LaCu (Pm-3m) was studied in DFT-r2SCAN, where its g(E_F) equals 0.68 per eV per atom. Within DFT-r2SCAN, Sc4Rh (I4/m) is found to have a g(E_F) of 0.79 per eV per atom. PtTe2Se2 (C2/m) was studied in r²SCAN+rVV10, where its g(E_F) equals 0.22 per eV per atom. Within r²SCAN+rVV10, La4GeBi2Se (P2/m) is found to have a g(E_F) of 0.13 per eV per atom. CuAu5 (Amm2) was studied in DFT-r2SCAN, where its g(E_F) equals 0.28 per eV per atom. Within DFT-r2SCAN, CrFe8 (I4/mmm) is found to have a g(E_F) of 0.38 per eV per atom. Within DFT-r2SCAN, Sc3HfIn (P21/m) is found to have a g(E_F) of 0.80 per eV per atom. SrMg2Au2Ga2 (R-3m) was studied in DFT-r2SCAN, where its g(E_F) equals 0.41 per eV per atom. MgNi2In2 (Pmmn) was studied in DFT-r2SCAN, where its g(E_F) equals 0.51 per eV per atom. LaFe2C3 (Cmcm) was studied in DFT-r2SCAN, where its g(E_F) equals 0.077 per eV per atom. Within DFT-r2SCAN, Hf2MnFe (Fm-3m) is found to have a g(E_F) of 1.03 per eV per atom. BaF (R-3m) was studied in DFT-r2SCAN, where its g(E_F) equals 0.57 per eV per atom.